First-principles data

We ran r2SCAN+rVV10 on an InCuSrS3(011) slab [Cmcm, no. 63] and found that its surface energy is 0.6 J/m2.
We ran r2SCAN on a MoTl4O5(211) slab [P2_13, no. 198] (remark: perhaps lowered by a distortion) and found that its surface energy is 0.1 J/m2.
When a Li2TeS3(001) slab [P2_1/c, no. 14] is calculated with r2SCAN, the surface energy is 0.2 J/m2.
When a HfY4N5(201) slab [C2/m, no. 12] is calculated with r2SCAN, the surface energy is 1.6 J/m2.
When a SnGe3Se8O24(201) slab [P2_1/c, no. 14] is calculated with r2SCAN+rVV10 (remark: perhaps lowered by a distortion), the surface energy is 1.0 J/m2.
When the (10-10) surface of ThFe3Hg2 [P6/mmm] is calculated with r2SCAN (remark: perhaps lowered by a distortion), the surface energy is 1.1 J/m2.
When a WTl2O4(111) slab [C2, no. 5] is calculated with r2SCAN, the surface energy is 0.2 J/m2.
We ran r2SCAN on a Ga2MgSiAs4(110) slab [I-42m, no. 121] and found that its surface energy is 0.7 J/m2.
We ran r2SCAN on a Si27As4(411) slab [I-43m, no. 217] (remark: may be polar) and found that its surface energy is 1.4 J/m2.
When a spinel Al2CdO4(110) slab is calculated with r2SCAN, the surface energy is 1.6 J/m2.
When the (110) surface of Cs2Rb2PdTe2Cl2 [Cmmm] is calculated with r2SCAN+rVV10, the surface energy is 0.4 J/m2.
We ran r2SCAN on a Cu2Li4SbAsS8(101) slab [P-4, no. 81] and found that its surface energy is 0.4 J/m2.
We ran r2SCAN on the (211) surface of Sr2Pd6Si [Fm-3m] (remark: perhaps lowered by a distortion) and found that its surface energy is 1.2 J/m2.
When the (100) surface of LiScNiGe [F-43m] (no spin) is calculated with r2SCAN+rVV10 (remark: may be polar), the surface energy is 1.8 J/m2.
When an OsIrSbTeS2(110) slab [Pca2_1, no. 29] is calculated with r2SCAN+rVV10, the surface energy is 1.6 J/m2.
We ran r2SCAN on a TaCu5La2Ba4O14(001) slab [P4/mbm, no. 127] and found that its surface energy is 1.4 J/m2.
We ran r2SCAN on the (211) surface of TaNbRe2 [Fm-3m] and found that its surface energy is 3.5 J/m2.
We ran r2SCAN on the (100) surface of Li12O4ICl3 [Im-3m] and found that its surface energy is 0.4 J/m2.
We ran r2SCAN on an IrPaSi(100) slab [F-43m, no. 216] and found that its surface energy is 1.3 J/m2.
We ran r2SCAN on a Ni2Ti2Hf(111) slab [C2/m, no. 12] (no spin) (remark: perhaps lowered by a distortion) and found that its surface energy is 2.0 J/m2.
We ran r2SCAN on a Zn4AsS2Cl(110) slab [I-4, no. 82] and found that its surface energy is 0.7 J/m2.
We ran r2SCAN on a Ga2Zn3N4(11-20) slab [P6_3/mmc, no. 194] and found that its surface energy is 1.6 J/m2.
When a CdPt3(110) slab [Pm-3m, no. 221] is calculated with r2SCAN, the surface energy is 1.5 J/m2.
When a Si2O7B2(0001) slab [P321, no. 150] is calculated with r2SCAN, the surface energy is 0.9 J/m2.